First-principles data

Sc3Ir4In [No. 166] / DFT-r2SCAN / shear modulus: 94 GPa / Young's modulus: 241 GPa
MgSb2Se4 [No. 12] / r²SCAN+rVV10 / magnetic moment: 0.0 μB per atom
CeFe2Al10 [No. 63] / DFT-r2SCAN / mean energy of a set of vacancies: 1.37 eV
Mg7Ga16SnTe16Se16 [No. 5] / HSEsol / theoretical band gap with spin-orbit coupling: 1.88 eV / density: 4.92 g/cm³ / energy above competing phases: 45 meV/atom
Rb8Li8Mg7NiO16 [No. 8] / DFT-r2SCAN / formation energy: -2.0 eV per atom
Sr3AlAs3 [Cmce] / DFT-r2SCAN / theoretical band gap: 1.3 eV
CaV3O8 [No. 12] / DFT-r2SCAN / bulk modulus: 70 GPa
Sc2S3 [No. 70], vanadium on the scandium site / the study of a defect (r²SCAN, against HSE06's band edges) / defect's formation energy in mid-gap, under the growth that favours it: 0.40 eV
pyrite-type MgTe2 [Pa-3], (100) surface / G0W0@r²SCAN, with the vacuum from r²SCAN / ionisation energy by G0W0: 6.12 eV / electron affinity by G0W0: 3.90 eV
Zn3(AsO4)(BO3) [No. 33], fluorine on the oxygen site / the study of a defect in HSE06 (on r²SCAN's structures) / dopant donor level below the conduction-band bottom, by HSE06: 1.12 eV / defect's acceptor level by HSE06, above the valence-band top: 3.28 eV / defect's deepest level by HSE06, from the nearer band edge: 1.12 eV
Al8Sb7N [F-43m] / DFT-r2SCAN / volume: 26 Å³ per atom
Ta2MoTc [Fm-3m], dilute Cu solute / DFT-r2SCAN / heat of solution of Cu: 0.88 eV / heat of solution of Cu at saturation: 0.88 eV / change of volume by one atom of Cu: -2.8 Å³ / excess of the heat at saturation over that from the element: 0.00 eV